First-principles data

* intermetallic Ti2CrRh [P4/mmm], (1 1 0) slab, Ti2CrRh-terminated, with Ti2CrRh beneath: r²SCAN work function 4.33 eV
* In4CdAs4Se [R3m], As-on-Se antisite defect: r2SCAN+rVV10 with HSE06 band edges acceptor ionization energy (0/-) 0.04 eV, charge-state transition level (0/-) under the CBM 0.39 eV
* PdN2O6 [P21/c], C atom occupying an O lattice site, site 4e at 0.33 0.19 0.96, in equilibrium with the phases into which the crystal would decompose: r2SCAN+rVV10 with HSE06 band edges ΔEf(q = +1) with the Fermi energy at the VBM 8.01 eV, ΔEf(q = 0) with the Fermi energy at the VBM 8.87 eV, ΔEf(q = -1) with the Fermi energy at the VBM 11.01 eV, ΔEf(q = -2) with the Fermi energy at the VBM 14.80 eV
* plutonium ruthenium boride PuRu3B2 [P6/mmm], (11-20) slab, terminated by 2 Ru, with PuRuB2 beneath: r²SCAN work function 4.00 eV